Computed values

NiCo2Fe (space group P4/mmm), same cell size and shape as FePt2Ni
functional: r²SCAN
density of states N(E) averaged over approximately E_F ± 0.2 eV: 1.142 states/eV per atom
average electron speed at the Fermi level: 2.847 10⁵ m/s
electron spin polarization in an energy window around E_F: -73.48 %
largest atomic spin magnetic moment: 3.139 μB

SnSi6C3 (space group Cm)
functional: PBEsol
density of states N(E) averaged over approximately E_F ± 0.2 eV: 0.214 states/eV per atom

Cr3Si (space group Fm-3m)
functional: r²SCAN
remark: doubtful
density of states N(E) averaged over approximately E_F ± 0.2 eV: 0.416 states/eV per atom
average electron speed at the Fermi level: 3.148 10⁵ m/s
electron spin polarization in an energy window around E_F: -94.73 %
largest atomic spin magnetic moment: 1.652 μB

Mn2OSe (space group C2), on the lattice of Cu2OSe
functional: r²SCAN
density of states N(E) averaged over approximately E_F ± 0.2 eV: 0.413 states/eV per atom
average electron speed at the Fermi level: 2.889 10⁵ m/s
electron spin polarization in an energy window around E_F: 76.72 %
largest atomic spin magnetic moment: 3.287 μB

η2-CuAl, initial space group P-1
functional: r²SCAN
density of states N(E) averaged over approximately E_F ± 0.2 eV: 0.203 states/eV per atom

ordered Ta0.2Nb0.8N (space group Amm2), under biaxial strain of +1.6% in the (001) plane
functional: r2SCAN+rVV10
density of states N(E) averaged over approximately E_F ± 0.2 eV: 0.056 states/eV per atom

TiHfSSe3 (space group P3m1), uniaxial strain ε = -0.75% along [11-20]
functional: vdW-DF2
density of states N(E) averaged over approximately E_F ± 0.2 eV: 0.136 states/eV per atom

HfZr3C4 (space group C2/m), +3% biaxial strain in the (010) plane
functional: PBE
density of states N(E) averaged over approximately E_F ± 0.2 eV: 0.150 states/eV per atom
elastic strain energy: 33.87 meV atom⁻¹
average of the two in-plane principal stresses (tension taken as positive): 13.42 GPa

Cr2SeTe (space group P-3m1)
functional: PBEsol
density of states N(E) averaged over approximately E_F ± 0.2 eV: 0.562 states/eV per atom
electron spin polarization in an energy window around E_F: 48.92 %
largest atomic spin magnetic moment: 3.605 μB

Cu6Pt (space group R-3m), at a pressure of 5 GPa
functional: PBEsol
density of states N(E) averaged over approximately E_F ± 0.2 eV: 0.320 states/eV per atom

In2BNAs2 (space group P3m1)
functional: PBEsol
density of states N(E) averaged over approximately E_F ± 0.2 eV: 0.120 states/eV per atom

InAu4Ge (space group P-6m2)
functional: PBE
density of states N(E) averaged over approximately E_F ± 0.2 eV: 0.325 states/eV per atom